First-principles data

Ru/o-Hf$_{0.5}$Zr$_{0.5}$O$_2$/Ru stack in short circuit ((111)-oriented Pca2_1 film, (0001)-oriented metal), 6 cation planes thick, ordered alloy, hcp Ru strained to fit the film, abrupt single-domain model, polarization counted from cubic fluorite, polarized from bottom to top, with one O vacancy just above cation plane 4 from the bottom (by its place in the cubic fluorite), on a site that is threefold in the bulk, one per 45 Å², neutral cell, planes counted from the interface that the polarization points away from / r2SCAN+rVV10 (remark: not checked against measurements) / N(E$_F$) in cation plane 1 0.093 per eV per cation / N(E$_F$) in cation plane 2 0.0065 per eV per cation / N(E$_F$) in cation plane 3 0.018 per eV per cation / N(E$_F$) in cation plane 4 0.36 per eV per cation / N(E$_F$) in cation plane 5 0.15 per eV per cation / N(E$_F$) in cation plane 6 0.14 per eV per cation